- Li2Pd3Al [P-3m1]: DFT (r2SCAN) ρ × λ (worst axis) 19.3 ×10⁻¹⁶ Ω m²
- GaCr₃VTe₈ [R3m, #160]: r2SCAN+rVV10 C11 81.6 GPa, C12 30.5 GPa, C13 25.0 GPa, C33 80.7 GPa, C44 15.3 GPa, C14 1.1 GPa
- KLiMoCl₆ [Cc, #9]: r2SCAN+U+rVV10 K 3p PDOS per atom integrated over occupied states 6.0, normalized first moment of the occupied K 3p projected density of states about the VBM -11.75 eV, Mo 4d PDOS per atom integrated over occupied states 4.4, Cl 3p PDOS per atom integrated over occupied states 5.5, normalized first moment of the occupied Cl 3p projected density of states about the VBM -2.05 eV
- Na₆TlF₁₂ [R3̄, #148]: DFT (r2SCAN) cell volume per atom 14.2 A^3/atom